Computed values

WMo2C3 [P-6m2, No. 187], substitutional Hf on the W site, on 1 of 4 sublattice sites / GGA-PBEsol (remark: doubtful: it includes the strain energy of another functional's geometry) / substitution energy: 0.6 eV
Pt4SSe7 [Pm], In substituting for Pt (site 3 of 3), 1 in 8 / SevenNet-l3i5 (machine-learned potential) (remark: doubtful: it includes the strain energy of another functional's geometry) / substitution energy: 0.1 eV